First-principles data

Sc3Hf5N8(01-12) (R-3m) / RPBE (remark: on the ScHfN2 side of (01−12), O next to Hf, H to Hf and N) / ΔE‡(H2O* dissociation, RPBE) 0.22 eV / transition-state energy ETS for dissociative adsorption of H2O with the RPBE functional -0.123 eV
Rb3Na(O2)4 (I-42m) / HSE06 / theoretical bandgap 2.53 eV
SrLaPt2P2 (P-6m2) / r2SCAN / magnetic moment 0.00 μ_B/atom
HfTiInN(0001) (P-3m1) / r2SCAN+rVV10 / surface formation energy 2.13 J m-2
Ta4Nb2W3 (P-3m1) / r2SCAN / theoretical bandgap 0.00 eV
CaYIn (P63/mmc) / r2SCAN / formation energy from the elements -0.51 eV/atom
CaAl2O4 (monocalcium aluminate) (P21) / r2SCAN, of the electrons alone, at long wavelengths / birefringence Δn 0.014 / refraction index 1.665; vs measured: CaAl2O4 (P21/c): size of the birefringence = 0.02 (single crystal, at 589 nm), refractive index = 1.643 (at 589 nm)
Ti3SnO8 (P2/m) / r2SCAN / energy gain upon hole self-trapping 0.17 eV / hole polaron level above the VBM 1.16 eV / O-centered hole polaron level depth 1.16 eV
Ca4NiO6 (R-3c) / r2SCAN / magnetic moment 0.00 μ_B/atom
TcCo5Al4 (P4/mmm) / r2SCAN / formation energy from the elements -0.39 eV/atom
Ba3GaN3 (P63/m), start: r²SCAN / G₀W₀@r2SCAN / minimum direct G0W0 band gap (r2SCAN starting point) 1.12 eV / energy of the minimum direct gap above Eg in r²SCAN-based G₀W₀ 0.10 eV
La2Ga6Al (P-3m1) / revTPSS / formation energy from the elements -0.60 eV/atom
NaAg5 (P6/mmm) / r2SCAN / formation energy from the elements 0.00 eV/atom
MgAl2GeN4 (I-42m), neutral N vacancy, N-rich / r2SCAN / formation enthalpy 4.83 eV
Bi8ScIn3Nb4O28 (P2/m) / HSE06 / theoretical band gap with SOC 2.57 eV / density 7.87 g/cm³ / decomposition energy ΔEd (compound minus competing phases) 52 meV per atom
Mg9Ge5 (P63/m) / r2SCAN / shear elastic modulus 41 GPa / Young's modulus of elasticity 99 GPa
altaite (lead(II) telluride), (100)-oriented surface / r2SCAN+rVV10 / surface formation energy 0.36 J m-2
Zr4Ti3(21-31) (P63/m) / r2SCAN / surface formation energy 1.97 J m-2
Al7SbSi16O42(O2)3 (P1) / r2SCAN+rVV10 / average volume per atom 12.0 Å^3/atom
CdGa4Sb4Se (R3m) / HSE06 / theoretical bandgap 0.69 eV
La7MnTa8O8N16 (P1), (310) surface / r2SCAN / surface formation energy 1.51 J m-2
Sr4SnAs4 (P-43n) / r2SCAN+rVV10 / formation energy from the elements -1.18 eV/atom
Sc2Zr2N3 (C2/m), (101) surface / r2SCAN / surface formation energy 1.63 J m-2
Ba2Pd5Au12 (R-3m), beryllium at an interstitial site (Be(i)) / r2SCAN / binding energy for single-Be insertion 0.34 eV / ΔV on adding one Be atom 14.0 Å^3 / change in the cell's net magnetic moment due to a single beryllium interstitial 0.00 μ_B